DFT results

Compound  Space group  Case  Functional  Remark  Result
Li4CoCuIn2  R3m, rhombohedral  +1.5% (11-20) biaxial strain  PBEsol  -  average DOS within approximately ±0.2 eV of the Fermi level 0.530 states/eV per atom; DOS spin polarization near EF -15.52 %; largest atomic spin magnetic moment 0.299 Bohr magnetons; strain energy 2.414 meV/atom; avg. in-plane stress (+ = tension) 1.734 GPa
Ni3Cu3Sn2  R-3m, rhombohedral  at a pressure of 10 GPa  r2SCAN  -  average DOS within approximately ±0.2 eV of the Fermi level 0.383 states/eV per atom
WTiSSe3  P3m1, trigonal  -  GFN1-xTB (tight binding)  -  average DOS within approximately ±0.2 eV of the Fermi level 0.416 states/eV per atom; G_VRH 16.98 GPa; Young's modulus (Voigt–Reuss–Hill average) 46.09 GPa; elastic stiffness c11 142.3 GPa; elastic stiffness c12 34.21 GPa; elastic stiffness c13 16.35 GPa
Mn2NH  R-3m, rhombohedral  at the lattice parameters of Mn2NF  r2SCAN  -  average DOS within approximately ±0.2 eV of the Fermi level 0.613 states/eV per atom; avg. Fermi velocity vF 2.395 10⁵ m/s; DOS spin polarization near EF -6.84 %; largest atomic spin magnetic moment 3.967 Bohr magnetons
ordered Sn0.5Ge0.5  R-3m, rhombohedral  -  PBEsol  -  average DOS within approximately ±0.2 eV of the Fermi level 0.177 states/eV per atom; avg. Fermi velocity vF 5.297 10⁵ m/s
Hf2CrCN2  I4/mmm  -  PBEsol  not the ground state  average DOS within approximately ±0.2 eV of the Fermi level 0.336 states/eV per atom; DOS spin polarization near EF 20.70 %; largest atomic spin magnetic moment 2.162 Bohr magnetons; free-carrier plasma energy averaged over all directions 5.446 eV; ab-plane unscreened plasma frequency 6.270 eV; intraband plasma energy for polarisation parallel to the c axis 3.214 eV
TaNb2C3  Immm, orthorhombic  -  LAK  -  average DOS within approximately ±0.2 eV of the Fermi level 0.313 states/eV per atom
CdSnS2  P4mm, tetragonal  at a pressure of 0.5 GPa  rev-vdW-DF2  doubtful  average DOS within approximately ±0.2 eV of the Fermi level 0.159 states/eV per atom
PtCuOSe  R3m, rhombohedral  -  optB86b-vdW  -  average DOS within approximately ±0.2 eV of the Fermi level 0.661 states/eV per atom; avg. Fermi velocity vF 3.765 10⁵ m/s
HfNb2N3  I4/mmm, tetragonal  -  PBEsol  -  average DOS within approximately ±0.2 eV of the Fermi level 0.365 states/eV per atom
Sn4C3Ge  P3m1  -3.6% biaxial strain in the (11-20) plane  revPBE  -  average DOS within approximately ±0.2 eV of the Fermi level 0.167 states/eV per atom
NbWS3Se  P3m1, trigonal  -2.4% (0001) biaxial strain  optB88-vdW  -  average DOS within approximately ±0.2 eV of the Fermi level 0.436 states/eV per atom
VSSe  P-6m2  -  LDA  -  average DOS within approximately ±0.2 eV of the Fermi level 0.858 states/eV per atom; DOS spin polarization near EF -10.43 %; largest atomic spin magnetic moment 0.492 Bohr magnetons
HfCo2NiSi4  Pm, monoclinic  at the lattice parameters of HfCo2PdSi4  r2SCAN  -  average DOS within approximately ±0.2 eV of the Fermi level 0.372 states/eV per atom; DOS spin polarization near EF -12.96 %; largest atomic spin magnetic moment 0.569 Bohr magnetons
ordered Sn0.1Si0.4Ge0.5  R3m, rhombohedral  -2% (0001) biaxial strain  PBE  -  average DOS within approximately ±0.2 eV of the Fermi level 0.091 states/eV per atom; strain energy 9.061 meV/atom; avg. in-plane stress (+ = tension) -3.182 GPa
zirconium monosilicide  Cmmm, orthorhombic  -  PBEsol  -  average DOS within approximately ±0.2 eV of the Fermi level 0.445 states/eV per atom; avg. Fermi velocity vF 5.220 10⁵ m/s